Computed values

compound & symmetry & system & method & remark & result \\
\hline
product complex of the gas-phase ligand exchange Hf(N(CH3)2)4 + SiH(CH3)3 → HfH(N(CH3)2)3 + Si(CH3)3(N(CH3)2) & - & 2S+1 = 1 & PW6B95-D3(BJ)//ωB97X-D3(BJ) & not checked against measurements & enthalpy at 298 K relative to the separated reactants -5.9 kJ/mol \\
monoclinic zirconium(IV) oxide & P21/c & complex formed by Cl substituting for O and N substituting for O, charge +3, spin 1/2, on the O site with 3 Zr at a mean 2.09 Å and the O site with 3 Zr at a mean 2.09 Å, about C1 symmetry, nucleus: Zr with 6 O at 2.07 to 2.34 Å and 1 N at 2.26 Å, 2.26 Å from the atom with the most spin & HSE06 & the isotropic part is numerically unsure by about 3 MHz; the isotropic part lacks core polarization & principal ⁹¹Zr hyperfine value (smallest in size) 4.93 MHz; principal ⁹¹Zr hyperfine value (middle in size) 6.59 MHz; principal ⁹¹Zr hyperfine value (largest in size) 8.15 MHz \\